First-principles data

- rhombohedral LuGaAl2Se6 (R3m): r²SCAN volumetric mass density 5.106 g/cm³, average nearest-neighbor distance 2.468 Å, lattice parameter a 3.864 Å, lattice constant c 58.28 Å, mean radius of the first coordination shell around the selenium site 2.684 Å
- tetragonal AgAlSe2 (P4_2/m): r²SCAN volumetric mass density 4.049 g/cm³, average nearest-neighbor distance 2.438 Å, lattice parameter a 6.264 Å, lattice constant c 6.120 Å, minimum nearest-neighbour distance for Ag 2.505 Å; vs expt.: AgAlSe2 (chalcopyrite, I-42d): density = 5.07 g/cm³ (X-ray)
- cubic Ba2Sb (Fm-3m): r²SCAN volumetric mass density 4.690 g/cm³, average nearest-neighbor distance 3.572 Å, lattice parameter a 8.249 Å, average of the 8 shortest interatomic distances from the Sb site 3.572 Å; vs expt.: Ba2Sb (La2Sb type, I4/mmm): density = 5.23 g/cm³ (X-ray diffraction)
- orthorhombic YLuInF7 (Amm2): r²SCAN volumetric mass density 5.073 g/cm³, average nearest-neighbor distance 2.261 Å, lattice parameter a 4.306 Å, cell length b 6.942 Å, lattice constant c 11.21 Å, average of the 7 shortest interatomic distances from the Y site 2.217 Å
- orthorhombic YBO3 (Pnma): r²SCAN volumetric mass density 4.284 g/cm³, average nearest-neighbor distance 1.604 Å, lattice parameter a 5.976 Å, lattice constant c 4.449 Å, average of the 6 shortest interatomic distances from the B site 2.060 Å
- rhombohedral In2Au3As5 (R3m): GGA-PBEsol volumetric mass density 7.831 g/cm³, average nearest-neighbor distance 2.518 Å, lattice parameter a 4.174 Å, lattice constant c 50.40 Å, average of the 4 shortest interatomic distances from the As site 2.548 Å
- hexagonal Nb2BSb (P6_3/mmc): r²SCAN volumetric mass density 8.008 g/cm³, average nearest-neighbor distance 2.441 Å, lattice parameter a 3.436 Å, lattice constant c 12.91 Å, average of the 6 shortest interatomic distances from the Sb site 2.862 Å
- trigonal Ti3Cu2Al3 (P3m1): r²SCAN volumetric mass density 4.646 g/cm³, average nearest-neighbor distance 2.547 Å, lattice parameter a 4.282 Å, lattice constant c 7.917 Å, mean radius of the first coordination shell around the titanium site 2.852 Å